Calculated properties

| Formula | Space group | System | Theory | Result |
|---|---|---|---|---|
| monoclinic HfO2 | P21/c | F on O's site next to F on O's site, charge -1, spin 1/2, on the O site with 3 Hf at a mean 2.08 Å and the O site with 3 Hf at a mean 2.08 Å, about C1 symmetry, nucleus: O with 3 Hf at 2.02 to 2.09 Å, 3.64 Å from the atom with the most spin | HSE06 | isotropic ¹⁷O hyperfine constant A_iso -13.1 MHz; ¹⁷O axial hyperfine parameter b with A∥ = a + 2b -4.83 MHz; oxygen-17 quadrupole coupling constant (QCC) 1.01 MHz; quadrupole asymmetry parameter 0.33; Voronoi spin population of the atom 0.062 electrons; integrated s spin density inside the atomic PAW sphere 0.002 electrons |
| alpha-Al2O3 | R-3c | Ge on Al's site next to a vacancy of O, charge -2, spin 1/2, about C1 symmetry, nucleus: O with 3 Al at 1.77 to 1.85 Å, 2.41 Å from the atom with the most spin | DD-PBE0 on HSE06 geometries | isotropic ¹⁷O hyperfine constant A_iso -90.6 MHz; ¹⁷O axial hyperfine parameter b with A∥ = a + 2b -13.3 MHz; oxygen-17 quadrupole coupling constant (QCC) 2.60 MHz; Voronoi spin population of the atom 0.094 electrons |